First-principles data

[LDA] Ti2TaNi2PdGe3 (Amm2) (remark: doubtful: it includes the strain energy of another functional's geometry): formation enthalpy = -0.64 eV atom⁻¹
[AM05] NiAsP (Pca21) (remark: doubtful: it includes the strain energy of another functional's geometry): formation enthalpy = -0.36 eV atom⁻¹
[PET-MAD-S 1.6 (machine-learned potential)] In3Ga2AlAsN5 (P3m1): formation enthalpy = -0.30 eV atom⁻¹
[PET-OMat-S (machine-learned potential)] Mg3Pt2Al intermetallic (Fd-3m): formation enthalpy = -0.81 eV atom⁻¹